Computed values

B3LYP predicts that cubic sodium oxide (Fm-3m) (+2.4% uniaxial strain along [111]) has a theoretical minimum vertical band gap of 3.641 eV.
r2SCANh gives monoclinic nickel diarsenide (C2/c) (remark: doubtful: the k-points may have missed a band edge, or a crossing of bands) a theoretical minimum vertical band gap of 1.366 eV. As measured, NiAs2 (β, rammelsbergite, marcasite type, Pnnm) has a band gap of 0.05 eV (ceramic, thermal gap, approximate, from data at 400-500 K, resistivity vs temperature).